crystal	symmetry	theory	result
Y2Zn4Al3	Cmce, #64	DFT (r2SCAN)	unscreened plasma energy of the conduction electrons 3.79 eV; minimum unscreened plasma energy over polarizations 2.80 eV; lowest volume plasmon energy E_p 13.78 eV; quasi-static Q_LSPR (−ε_1/ε_2) at 633 nm 0.31; percentage of solar radiation absorbed by an opaque slab 35 %; luminous transmittance T_lum for a 10 nm thin film 21 %
CeAu2Cd	Fm-3m, #225	DFT (r2SCAN)	unscreened plasma energy of the conduction electrons 5.40 eV; lowest volume plasmon energy E_p 11.43 eV; quasi-static Q_LSPR (−ε_1/ε_2) at 633 nm 0.53; percentage of solar radiation absorbed by an opaque slab 35 %; luminous transmittance T_lum for a 10 nm thin film 38 %; ⟨ε_2^inter⟩ (800–2500 nm) 31
HfPd3Zn2	P-3m1, #164	DFT (r2SCAN)	unscreened plasma energy of the conduction electrons 4.61 eV; minimum unscreened plasma energy over polarizations 3.76 eV; lowest volume plasmon energy E_p 12.93 eV; quasi-static Q_LSPR (−ε_1/ε_2) at 633 nm 0.51; percentage of solar radiation absorbed by an opaque slab 38 %; luminous transmittance T_lum for a 10 nm thin film 44 %
ScHfGa2	Amm2, #38	DFT (r2SCAN)	unscreened plasma energy of the conduction electrons 3.84 eV; minimum unscreened plasma energy over polarizations 2.66 eV; lowest volume plasmon energy E_p 14.42 eV; percentage of solar radiation absorbed by an opaque slab 48 %; luminous transmittance T_lum for a 10 nm thin film 34 %; hyperbolic spectral bandwidth Δ(ħω) 0.00 eV
La2Pt3Al5	Ibam, #72	DFT (r2SCAN)	unscreened plasma energy of the conduction electrons 2.43 eV; minimum unscreened plasma energy over polarizations 1.99 eV; lowest volume plasmon energy E_p 14.23 eV; percentage of solar radiation absorbed by an opaque slab 45 %; luminous transmittance T_lum for a 10 nm thin film 30 %; hyperbolic spectral bandwidth Δ(ħω) 0.00 eV
Mg4Au3Sn	R-3m, #166	DFT (r2SCAN)	unscreened plasma energy of the conduction electrons 7.71 eV; minimum unscreened plasma energy over polarizations 7.55 eV; lowest volume plasmon energy E_p 11.29 eV; quasi-static Q_LSPR (−ε_1/ε_2) at 633 nm 2.5; percentage of solar radiation absorbed by an opaque slab 15 %; luminous transmittance T_lum for a 10 nm thin film 25 %
Mg2PtSn2	P-1, #2	DFT (r2SCAN)	unscreened plasma energy of the conduction electrons 4.49 eV; minimum unscreened plasma energy over polarizations 3.46 eV; lowest volume plasmon energy E_p 14.05 eV; percentage of solar radiation absorbed by an opaque slab 42 %; luminous transmittance T_lum for a 10 nm thin film 23 %; hyperbolic spectral bandwidth Δ(ħω) 0.00 eV
Y3Ga3Si2	Cmcm, #63	DFT (r2SCAN)	unscreened plasma energy of the conduction electrons 2.96 eV; minimum unscreened plasma energy over polarizations 2.86 eV; lowest volume plasmon energy E_p 14.71 eV; percentage of solar radiation absorbed by an opaque slab 47 %; luminous transmittance T_lum for a 10 nm thin film 23 %; hyperbolic spectral bandwidth Δ(ħω) 0.00 eV